Task: estimate the DFT (r2SCAN) result for Hf3Al3N (Fd-3m).
Answer: bulk modulus 153 GPa

Task: estimate the DFT (r2SCAN) result for rhombohedral Ti₂TaW₂C₅ (R3̄m, rhombohedral).
Answer: ρ_calc 11.30 g/cm^3, E_compound − E_competing phases 99 meV per atom, cohesive energy 7.68 eV per atom and DOS at the Fermi level 0.37 per eV per atom

Task: estimate the DFT (r2SCAN) result for the (331) surface of Ru2TaSi (Fm-3m).
Answer: surface energy 1.8 J/m^2

Task: estimate the r²SCAN+rVV10 result for tetragonal BaHgTe (P4/nmm, tetragonal).
Answer: net spin moment 0.0 μB/atom

Task: estimate the DFT (r2SCAN) result for BeSiP2 (I-42d).
Answer: calculated direct band gap 1.47 eV

Q: What does DFT (r2SCAN) give for Ir3Si4 (Pnma)?
A: The average volume per atom is 15 Å^3/atom.

Q: What does DFT (r2SCAN) give for tetragonal BaNbCN (P4/nmm, tetragonal)?
A: The shear elastic modulus is 38 GPa.

Task: estimate the DFT (r2SCAN) result for beta-HfB₂O₅.
Answer: ρ_calc 6.85 g/cm^3, E_compound − E_competing phases -24 meV per atom and cohesive energy 7.16 eV per atom